Calculations on Li2ScIn2 [I4/mmm] with DFT-r2SCAN yield a formation energy from the elements of -0.4 eV/atom. With DFT-r2SCAN, we obtain for tetragonal CoYBN [#129] a formation energy from the elements of -1.1 eV/atom. With DFT-r2SCAN, we obtain for monoclinic CrFe2Li3O6 [#12] a formation energy from the elements of -2.1 eV/atom. With DFT-r2SCAN, we obtain for tetragonal Pt5Rh4 [#139] (spin-unpolarized) a formation energy from the elements of 0.0 eV/atom. With DFT (LDA), we obtain for Ca3Ga3N5 [P-1] a formation energy from the elements of -1.0 eV/atom. With DFT-r2SCAN, we obtain for tetragonal Al2ZnGeN4 [#121] a formation energy from the elements of -1.0 eV/atom. Calculations on hexagonal GaBaGe [#194] with DFT-r2SCAN yield a formation energy from the elements of -0.6 eV/atom. With r2SCAN+rVV10, we obtain for BaLu2Se4 [Pnma] a formation energy from the elements of -2.2 eV/atom. With DFT-r2SCAN, we obtain for rhombohedral Zr2PS2 [#166] a formation energy from the elements of -1.7 eV/atom. With DFT-r2SCAN, we obtain for triclinic Bi3Ge6WO18 [#1] a formation energy from the elements of -1.6 eV/atom. Calculations on BaNi5Ge3 [Cmcm] with DFT-r2SCAN yield a formation energy from the elements of -0.4 eV/atom. Calculations on monoclinic ScSb3Te6 [#11] with r2SCAN+rVV10 yield a formation energy from the elements of -0.4 eV/atom. With r2SCAN+rVV10, we obtain for monoclinic TiSi2O6 [#15] a formation energy from the elements of -3.1 eV/atom. Calculations on orthorhombic IrRu2 [#63] with DFT-r2SCAN yield a formation energy from the elements of 0.0 eV/atom. With DFT-PBEsol, we obtain for monoclinic Zr8C4O3 [#12] a formation energy from the elements of -1.7 eV/atom. With DFT-r2SCAN, we obtain for trigonal In2Te [#164] a formation energy from the elements of -0.3 eV/atom. When In2Te (phase not stated) is measured, the formation enthalpy is -19 kcal/mol (298 K).